DFT results

formula; symmetry; method; volume [Å³/atom]
Mg4Ag2InGaS8; #38; AM05; 23.1
PdAg2GaF6; #2; GGA-PBEsol; 13.1
MgBeHg4S6; #8; r²SCAN; 23.0
Mg2Hf2Zn3Cd; #69; r²SCAN; 18.2